At the HSE03 level, SrMgPdGe2 (space group I-4m2) shows a calculated VBM–CBM gap of 0.00 eV.